{"formula": "NH2/NH-terminated amorphous Si3N4 (4.3 NH2/nm², 4.3 NH/nm²)", "case": "reaction N-H* + Hf(MeCp)2Me2 → N-Hf(MeCp)2Me* + CH4 (Hf(MeCp)2Me2 = dimethylbis(methylcyclopentadienyl)hafnium) at a full inhibitor layer of acetic acid (bound by AcOH + NH2* → C2H3O2* + NH3; 4.3 per nm²), 1.16 nm² cell, gas at 10 Pa", "xc": "transition-state theory on optB88-vdW//r2SCAN+rVV10", "remark": "not checked against measurements; its edge-sharing tetrahedra may be unusually reactive; one patch of a glass that a learned potential made; the slab has a lower form; with estimated vibrations", "log10(k/s⁻¹) from the adsorbed state at 250 °C": -14.4}
{"formula": "amorphous Al2O3 with 7.2 OH per nm²", "case": "reaction aniline → NHPh* + H* (by N-H scission), 1.11 nm² cell, gas at 10 Pa", "xc": "transition-state theory on HSE06-D3(BJ)//r2SCAN+rVV10", "remark": "r2SCAN+rVV10 missed its lab check on sticking probabilities; one patch of a glass that a learned potential made; other bonds change too; the slab has a lower form; with estimated vibrations", "log10(k/s⁻¹) from the adsorbed state at 250 °C": 1.1}